Computed values

Q: What does r²SCAN give for K₂AsPH₂ (P1) (remark: doubtful: it includes the strain energy of another functional's geometry)?
A: The E_mix (ref. KPH and KAsH, both P1) is 5.690 meV per atom.